{"compound": "Ti2Si", "space_group": "P63/mmc", "method": "r2SCAN meta-GGA", "relative energy vs. the P-62m polymorph [meV per atom]": 54.64}